- NbRhAl5 (P4/mmm): PET-OMAD-S (machine-learned potential) volume 15.9 Å³ per atom
- C4H9NO4Se (Pc): HSE06+D3(BJ) (remark: doubtful) mean electron effective mass 2.46 electron masses